a-InGaO (In:Ga = 2:1), H on metal at interstitial H (charge -1) by r²SCAN (remark: such values missed their lab check, which had only other elements; a learned potential made the glass; some sites aren't minima in HSE06; some sites include a lasting rearrangement of the glass; most sites probably have a lower form) => size of the quadrupole coupling C_Q of ²H (mean over the 14 sites where it's bonded to 2 In) 0.054 MHz, size of the quadrupole coupling C_Q of ²H (mean over the 3 sites where it's bonded to 3 In) 0.043 MHz, size of the quadrupole coupling C_Q of ²H (mean over the 8 sites where it's bonded to 1 In and 1 Ga) 0.067 MHz
a-InZnO (In:Zn = 1:5), hydroxyl's H at interstitial H (charge +1) by HSE06 on r²SCAN geometries (remark: such values missed their lab check, which had only other elements; a learned potential made the glass; some sites include a lasting rearrangement of the glass) => size of the quadrupole coupling C_Q of ²H (mean over 27 sites) 0.224 MHz, size of the quadrupole coupling C_Q of ²H (lowest of 27 sites) 0.128 MHz, size of the quadrupole coupling C_Q of ²H (highest of 27 sites) 0.310 MHz, scatter (1σ) of the size of the quadrupole coupling C_Q of ²H (over 27 sites) 0.057 MHz, size of the quadrupole coupling C_Q of ²H (mean over the 6 sites where its O is bonded to 1 In and 2 Zn) 0.218 MHz, size of the quadrupole coupling C_Q of ²H (mean over the 19 sites where its O is bonded to 3 Zn) 0.228 MHz
amorphous InGaZnO_x (In/Ga/Zn molar ratio 3/1/2), H on metal at an O vacancy holding one H (charge +1) by r²SCAN (remark: such values missed their lab check, which had only other elements; a learned potential made the glass; some sites aren't minima in HSE06; some sites include a lasting rearrangement of the glass) => size of the quadrupole coupling C_Q of ²H (mean over the 3 sites where it's bonded to 1 In and 1 Ga) 0.060 MHz
amorphous InGaZnO_x (In/Ga/Zn molar ratio 5/1/6), H on metal at an O vacancy holding two H (charge +2) by HSE06 on r²SCAN geometries (remark: such values missed their lab check, which had only other elements; a learned potential made the glass; some sites include a lasting rearrangement of the glass) => size of the quadrupole coupling C_Q of ²H (mean over 7 sites) 0.064 MHz, size of the quadrupole coupling C_Q of ²H (lowest of 7 sites) 0.042 MHz, size of the quadrupole coupling C_Q of ²H (highest of 7 sites) 0.088 MHz, scatter (1σ) of the size of the quadrupole coupling C_Q of ²H (over 7 sites) 0.015 MHz
amorphous InGaZnO_x (In/Ga/Zn molar ratio 2/1/2), hydroxyl's H at interstitial H (charge -1; with two electrons trapped on metals) by r²SCAN (remark: such values missed their lab check, which had only other elements; a learned potential made the glass; most sites may ionize in a larger cell; some sites aren't minima in HSE06; most sites include a lasting rearrangement of the glass; most sites are probably less stable than at charge +1) => size of the quadrupole coupling C_Q of ²H (mean over 30 sites) 0.234 MHz, size of the quadrupole coupling C_Q of ²H (lowest of 30 sites) 0.141 MHz, size of the quadrupole coupling C_Q of ²H (highest of 30 sites) 0.310 MHz, scatter (1σ) of the size of the quadrupole coupling C_Q of ²H (over 30 sites) 0.048 MHz, size of the quadrupole coupling C_Q of ²H (mean over the 3 sites where its O is bonded to 2 In) 0.262 MHz, size of the quadrupole coupling C_Q of ²H (mean over the 3 sites where its O is bonded to 2 In and 1 Ga) 0.198 MHz
amorphous InGaZnO_x (In/Ga/Zn molar ratio 1/4/1), H on metal at interstitial H (charge -1) by LAK on r²SCAN geometries (remark: such values missed their lab check, which had only other elements; a learned potential made the glass; some sites include a lasting rearrangement of the glass; most sites probably have a lower form) => size of the quadrupole coupling C_Q of ²H (mean over the 8 sites where it's bonded to 1 Ga and 1 Zn) 0.068 MHz, size of the quadrupole coupling C_Q of ²H (mean over the 3 sites where it's bonded to 1 In) 0.054 MHz
a-GaZnO (Ga:Zn = 2:1), H on metal at an O vacancy holding one H (charge +1) by r²SCAN (remark: such values missed their lab check, which had only other elements; a learned potential made the glass; some sites include a lasting rearrangement of the glass) => size of the quadrupole coupling C_Q of ²H (mean over the 11 sites where it's bonded to 1 Ga and 1 Zn) 0.074 MHz
amorphous InGaZnO_x (In/Ga/Zn molar ratio 1/3/6), hydroxyl's H at interstitial H (charge -1; with two electrons trapped on metals) by r²SCAN (remark: such values missed their lab check, which had only other elements; a learned potential made the glass; some sites may ionize in a larger cell; some sites include a lasting rearrangement of the glass; most sites are probably less stable than at charge +1) => size of the quadrupole coupling C_Q of ²H (mean over the 3 sites where its O is bonded to 1 In and 2 Zn) 0.245 MHz, size of the quadrupole coupling C_Q of ²H (mean over the 4 sites where its O is bonded to 2 Zn) 0.256 MHz, size of the quadrupole coupling C_Q of ²H (mean over the 4 sites where its O is bonded to 3 Zn) 0.261 MHz
a-InZnO (In:Zn = 5:1), H on metal at an O vacancy holding one H (charge +1) by HSE06 on r²SCAN geometries (remark: such values missed their lab check, which had only other elements; a learned potential made the glass; some sites include a lasting rearrangement of the glass) => size of the quadrupole coupling C_Q of ²H (mean over 21 sites) 0.048 MHz, size of the quadrupole coupling C_Q of ²H (lowest of 21 sites) 0.014 MHz, size of the quadrupole coupling C_Q of ²H (highest of 21 sites) 0.081 MHz, scatter (1σ) of the size of the quadrupole coupling C_Q of ²H (over 21 sites) 0.014 MHz, size of the quadrupole coupling C_Q of ²H (mean over the 10 sites where it's bonded to 2 In) 0.049 MHz, size of the quadrupole coupling C_Q of ²H (mean over the 4 sites where it's bonded to 3 In) 0.044 MHz
a-InGaO (In:Ga = 1:1), hydroxyl's H at interstitial H (charge -1; with two electrons trapped on metals) by r²SCAN (remark: such values missed their lab check, which had only other elements; a learned potential made the glass; some sites may ionize in a larger cell; some sites aren't minima in HSE06; most sites include a lasting rearrangement of the glass; most sites are probably less stable than at charge +1) => size of the quadrupole coupling C_Q of ²H (mean over the 7 sites where its O is bonded to 3 In) 0.237 MHz, size of the quadrupole coupling C_Q of ²H (mean over the 7 sites where its O is bonded to 1 In and 1 Ga) 0.235 MHz
a-GaZnO (Ga:Zn = 1:1), H on metal at an O vacancy holding two H (charge 0) by LAK on r²SCAN geometries (remark: such values missed their lab check, which had only other elements; a learned potential made the glass; some sites include a lasting rearrangement of the glass) => size of the quadrupole coupling C_Q of ²H (mean over 16 sites) 0.074 MHz, size of the quadrupole coupling C_Q of ²H (lowest of 16 sites) 0.038 MHz, size of the quadrupole coupling C_Q of ²H (highest of 16 sites) 0.105 MHz, scatter (1σ) of the size of the quadrupole coupling C_Q of ²H (over 16 sites) 0.019 MHz
amorphous InGaZnO_x (In/Ga/Zn molar ratio 1/3/2), H on metal at interstitial H (charge -1) by r²SCAN (remark: such values missed their lab check, which had only other elements; a learned potential made the glass; some sites aren't minima in HSE06; some sites include a lasting rearrangement of the glass; most sites probably have a lower form) => size of the quadrupole coupling C_Q of ²H (mean over 31 sites) 0.059 MHz, size of the quadrupole coupling C_Q of ²H (lowest of 31 sites) 0.023 MHz, size of the quadrupole coupling C_Q of ²H (highest of 31 sites) 0.102 MHz, scatter (1σ) of the size of the quadrupole coupling C_Q of ²H (over 31 sites) 0.019 MHz, size of the quadrupole coupling C_Q of ²H (mean over the 5 sites where it's bonded to 1 Ga) 0.074 MHz, size of the quadrupole coupling C_Q of ²H (mean over the 6 sites where it's bonded to 1 Ga and 1 Zn) 0.067 MHz
a-InZnO (In:Zn = 2:1), H on metal at an O vacancy holding one H (charge +1) by HSE06 on r²SCAN geometries (remark: such values missed their lab check, which had only other elements; a learned potential made the glass; some sites aren't minima in HSE06; some sites include a lasting rearrangement of the glass) => size of the quadrupole coupling C_Q of ²H (mean over 24 sites) 0.054 MHz, size of the quadrupole coupling C_Q of ²H (lowest of 24 sites) 0.023 MHz, size of the quadrupole coupling C_Q of ²H (highest of 24 sites) 0.086 MHz, scatter (1σ) of the size of the quadrupole coupling C_Q of ²H (over 24 sites) 0.014 MHz, size of the quadrupole coupling C_Q of ²H (mean over the 15 sites where it's bonded to 2 In) 0.054 MHz, size of the quadrupole coupling C_Q of ²H (mean over the 3 sites where it's bonded to 2 In and 1 Zn) 0.039 MHz